Calculated properties

When the reaction In-O + NH3 → In-NH2 + H-O of one molecule with one In-O bond in In2O3 in non-crystalline form (at one 2.16 Å bond picked as typical, with the attacked In bonded to 6 O, and the leaving O to 4 In at angles of 100°, 110° and 127° to the bond) is calculated with rev-vdW-DF2 on r²SCAN+rVV10 geometries (remark: not checked against measurements; a learned potential made the glass; other bonds change too; the search is unsure in glasses with a metal), the pre-reactive complex energy relative to the separated reactants (free molecule and empty glass) is 2.49 eV. When the reaction Al(CH3CH(CH2)CH3)3Cl* + Ni(tmeda)Cl* → Ni(CH3CH(CH2)CH3)(tmeda)Cl* + Al(CH3CH(CH2)CH3)2Cl* on Al-terminated Ni2Al3(10-11) (tmeda: tetramethylethylenediamine) is calculated with harmonic transition-state theory on r²SCAN+rVV10//rev-vdW-DF2 (remark: the same calculation in rev-vdW-DF2 missed its lab check on barriers; only an estimate, as no saddle converged; further bonds break past the saddle), the log10(k_f/s⁻¹) at 200 °C, per site at unit coverages is -15.2, the log10(k_f/s⁻¹) at 300 °C, per site at unit coverages is -10.4 and the log10(k_f/s⁻¹) at 400 °C, per site at unit coverages is -7.0. When the gas-phase protolysis ScCp2Cl + CH3OH → Sc(CH3O)Cp2 + HCl is calculated with ωB97M-V//ωB97X-D3(BJ) (remark: this method missed its lab check on transition metals' reaction enthalpies), the ΔH_r(T = 298 K) is 52.1 kJ mol⁻¹, the Gibbs free energy of reaction at 100 °C and 1 bar is 60.7 kJ mol⁻¹, the Gibbs free energy of reaction at 200 °C and 1 bar is 63.2 kJ mol⁻¹, the Gibbs free energy of reaction at 300 °C and 1 bar is 65.7 kJ mol⁻¹ and the Gibbs free energy of reaction at 400 °C and 1 bar is 68.1 kJ mol⁻¹. We ran binary-encounter-Bethe (BEB) theory on G0W0 levels//ωB97X-D3(BJ) on gaseous Sc(NEtMe)2(OH) (name: bis(ethylmethylamido)(hydroxo)scandium) (remark: not checked against measurements) and found that its ionization rate constant K_iz for Maxwellian electrons at T_e = 2 eV is 1.2e-15 m³/s, its ionization rate constant K_iz for Maxwellian electrons at T_e = 3 eV is 7.7e-15 m³/s, its ionization rate constant K_iz for Maxwellian electrons at T_e = 5 eV is 4.4e-14 m³/s and its ionization rate constant K_iz for Maxwellian electrons at T_e = 10 eV is 2.2e-13 m³/s. When a Ge–S defect pair (Ge_Si–S_Si) in c-Si (net spin 0 μB at charge +2 and 1 μB at charge +1) is calculated with hybrid DFT (HSE06), the offset ΔQ of the potential energy curve minima for charge states +2 and +1 is 1.96 amu^½ Å and the maximum atomic displacement between charge states +2 and +1 is 0.17 Å. When gaseous GeMe3(CH2Ph) (name: (benzyl)trimethylgermane) is calculated with binary-encounter-Bethe (BEB) theory on Hartree-Fock orbitals with an ωB97M-V threshold (remark: this method missed its lab check), the peak electron-impact TICS is 27.2 Å². When W on Ga's site in InGaZnO4 (space group P2/m) (Ga and Zn ordered in rows, charge +1, spin 1, about Cs symmetry, nucleus: O with 1 W at 2.03 Å and 3 In at 2.21 to 2.26 Å, 2.03 Å from the atom with the most spin) is calculated with hybrid DFT (HSE06), the oxygen-17 hyperfine interaction tensor eigenvalue closest to zero is -2.46 MHz, the intermediate-magnitude principal value of the ¹⁷O hyperfine tensor is -2.85 MHz, the largest-magnitude principal value of the ¹⁷O hyperfine tensor is 6.69 MHz and the core correction A_1c to the ¹⁷O Fermi-contact hyperfine coupling is 2.96 MHz. When an antiparallel bilayer of MgBr2 on SnSe2 in AbC CbA stacking (sites lettered from the bottom, anions in capitals, strained to a common lattice) is calculated with rev-vdW-DF2 (remark: not checked against measurements), the electrostatic potential step Δφ across the slab (vacuum above minus below) is 67.8 mV. When a Zn atom (neighbours O at 1.89, 1.92, 1.98 and 2.06 Å; nearest metal Zn at 3.00 Å; 2.43 Å from the defect) at interstitial H (charge +1; as a hydroxyl; nearest metals Ga at 2.3 Å, Zn at 2.4 Å, Ga at 2.4 Å, Ga at 2.6 Å and Zn at 2.7 Å) in amorphous gallium zinc oxide with an atomic Ga:Zn ratio of 1:2 is calculated with HSE06 on r²SCAN geometries (remark: such values missed their lab check; a learned potential made the glass), the C_Q (e²qQ/h) of ⁶⁷Zn is 22.0 MHz and the EFG asymmetry parameter η is 0.82. We ran rev-vdW-DF2 on AlH3–N(CH3)3 bond cleavage in adsorbed AlH3(N(CH3)3) on Ir(111) precovered by 6.8 Cl/nm², giving AlH3* + N(CH3)3* (1.03 nm² cell) (remark: this method missed its lab check on clean surfaces' barriers; only an estimate, as no saddle converged; the clean surface's value is doubtful) and found that its transition-state energy relative to that on the clean surface, both referenced to the gas phase is -0.11 eV. We ran DFT (r2SCAN) on a Ga atom (bonded to 4 O at 1.82 to 1.91 Å) in amorphous In-Ga-Zn oxide (In:Ga:Zn = 1:3:2) (defect-free, quenched sample 6) (remark: such values missed their lab check; a learned potential made the glass) and found that its ⁷¹Ga quadrupolar coupling constant C_Q is 17.2 MHz and its EFG asymmetry parameter η is 0.32. When the reaction Si-N + H2 → Si-H + H-N of one molecule with one Si-N bond in Hf2Si2O5N2 in non-crystalline form (at one 1.69 Å bond picked as typical, with the attacked Si bonded to 2 O and 2 N, and the leaving N to 3 Si at angles of 120° and 151° to the bond, with the molecule beside it, before it reacts) is calculated with r²SCAN+rVV10 (remark: a learned potential made the glass), the internuclear distance r between the attacked silicon and the leaving nitrogen is 1.69 Å, the Si–H distance (attacked atom to the molecule's attacking atom) is 5.02 Å, the H(attacking)–H(transferred) distance is 0.76 Å and the distance between the leaving N and the transferred H is 4.08 Å. When the reaction Al(CH3)3(g) → Al(CH3)2* + CH3* (dissociative adsorption; Al(CH3)2 goes to the N rest atom and CH3 to the In adatom) at an adatom and the nearest rest atom (bare In and bare N) on clean InN(000-1)-(2×2) with In adatoms (1.30 nm² cell) is calculated with r²SCAN+rVV10 (remark: not checked against measurements), the adsorption energy before reaction, E(adsorbed) − E(separated) is -3.03 eV and the E(product) − E(separated reactants) is -3.67 eV. When a Pd dopant on a Zn site in ordered Mg0.25Zn0.75Se (space group P-43m) (an ordered alloy) is calculated with DD-RSH-CAM (remark: less sure for a partly filled d or f shell), the (0/+1) level relative to the valence band maximum is 0.60 eV, the (0/+1) level's depth below the conduction band minimum is 2.77 eV, the (-1/0) level relative to the valence band maximum is 1.71 eV and the (-1/0) level's depth below the conduction band minimum is 1.67 eV. When a shorted capacitor of monoclinic (P21/c) ZrO2 (001) between O-ended RuO2(100) electrodes (8 cation planes thick, clamped to the polar phase's lattice, twofold axis a along the polar phase's long axis, rutile RuO2 strained to fit the film, abrupt single-domain model) is calculated with RPBE on r²SCAN+rVV10 geometries (remark: not checked against measurements; an electrode reconstructed), the through-thickness electric field in the film (absolute value) is 0.0 MV/cm. When InSb (F-43m) with Bi replacing 3.12% of the Sb atoms (4.5×10²⁰ cm⁻³) (periodic array of neutral dopants, at the undoped r2SCAN+rVV10 lattice, no spin-orbit coupling) is calculated with TASK on r²SCAN geometries (remark: not checked against measurements), the rms electron–defect scattering matrix element of the dopant multiplied by supercell volume Ω, for q = 0.83 Å⁻¹ at 0.74 eV from the conduction band edge is 25 eV Å³.